Computed values

LAK on r²SCAN geometries run on amorphous InGaZnO4 of low density (4.75 g/cm³), Zn atom (neighbours O at 1.85, 1.88 and 1.89 Å; nearest metal Zn at 2.73 Å; 2.55 Å from the defect) at an O vacancy holding two H (charge +1; as H2; the missing O was bonded to 1 Ga and 2 Zn; nearest metals Ga at 1.8 Å, Zn at 2.6 Å, Zn at 2.8 Å, In at 3.1 Å and Ga at 3.7 Å) (remark: not checked against measurements; a learned potential made the glass; the structure isn't a minimum in HSE06; the isotropic part lacks core polarization; this form is never the stable one in HSE06) finished: isotropic value of the ⁶⁷Zn hyperfine A tensor = -7.2 MHz, principal ⁶⁷Zn hyperfine coupling constant of smallest magnitude = -4.4 MHz, principal value of A(⁶⁷Zn) with the second-largest magnitude = -7.5 MHz, ⁶⁷Zn hyperfine principal value (largest in magnitude) = -9.9 MHz